1. GeSi2 (#74), (010) surface plane, 17.5 Å film with H-terminated surfaces: PBE ionization energy 4.41 eV
2. C7Si (#156), (11-20) surface plane, 6.6 Å thin film: HSE06 (remark: doubtful: the gap is so narrow that the bands may be crossed or inverted) calculated smallest direct gap 0.407 eV
3. In3AlSe4, nanosheet: HSE06 calculated widest gap near the Fermi level 2.419 eV, calculated gap between filled and empty levels 2.419 eV
4. LiC6 (P6/mmm), (10-10) surface, 14.9 Å film: optB88-vdW density of states within about 0.2 eV of the Fermi level 0.254 states/eV per atom
5. CsCl-type MgAu: PBEsol lattice constant a 3.257 Å, density 10.64 g/cm³, mean distance to the nearest neighbour 2.820 Å, shortest distance between two atoms 2.820 Å; vs experiment: a = 3.26 Å (CsCl type)
6. L10 ZnPd (P4/mmm), In substituting for Pd, 1 in 16: PBE density of states within about 0.4 eV of the Fermi level 0.286 states/eV per atom
7. Au3Pd, (111)-oriented slab, ≈9 Å thick, Au → Fe substitution at the outermost Au sites: PBEsol net magnetic moment 1.19 μB/atom
8. AlLiTe2 (#122): HSE06 calculated band gap 3.09 eV